the aqueous cleavage of the Si-C bond of Si(OH)3-CH3 (a cluster model of a low-k organosilicate) by acid hydrolysis with H3O⁺, 6 further explicit waters, etchant at 1 mol/L, dissociative path | ωB97M-V/SMD//B3LYP-D4 (remark: this method missed its lab check; no saddle was found, so a constrained structure stands in for it; probably too high, as the hydronium must stay beside the bond) | electronic energy of the third transition state relative to the separated reactants (Si-O forms and 3 H transfers) 96.9 kJ/mol
Zr silicate Zr-O scission by HF with H₃O⁺ (aqueous, cluster model Zr(OSiH₃)₂(OH)-OSiH₃), 3 extra explicit H2O, [preassociated etchant] = 1 M, via initial coordination of the entering group to the metal | ωB97M-V/SMD//B3LYP-D4 (remark: this method missed its lab check; includes the metal's uptake of water; the metal may hold too few waters; forms with a further bridge, which can be much lower, were left out) | electronic energy of TS3 (Zr-O bond cleavage) relative to the separated reactants -158.8 kJ mol⁻¹ | electronic energy of the post-reaction complex with respect to the separated reactants -173.2 kJ mol⁻¹
the aqueous cleavage of the In-As bond of In(OH)2(H2O)-AsH2 (a cluster model of InAs) by H2SO4, 3 further explicit waters, etchant at 1 mol/L, its parts already together, a path on which the metal first binds the new group | ωB97M-V/SMD//B3LYP-D4 (remark: this method missed its lab check; includes the metal's uptake of water; the metal may hold too few waters) | electronic energy of TS3 (In-As bond cleavage) relative to the separated reactants -97.8 kJ mol⁻¹ | electronic energy of the post-reaction complex with respect to the separated reactants -123.3 kJ mol⁻¹
the aqueous cleavage of the Si-Si bond of Si(OSiH3)2(SiH3)-SiH3 (a cluster model of silicon under its native oxide) by F⁻, 3 further explicit waters, etchant at 1 mol/L, associative path | ωB97M-V/SMD//B3LYP-D4 (remark: this method missed its lab check) | ΔE_el(TS3, Si–O formation) vs. separated reactants -20.9 kJ mol⁻¹ | relative electronic energy of the third intermediate, post-cleavage with a new group bonded to the central atom, referenced to the infinitely separated reactants -23.2 kJ mol⁻¹ | E_el(TS4, H transfer) − E_el(separated reactants) -16.7 kJ mol⁻¹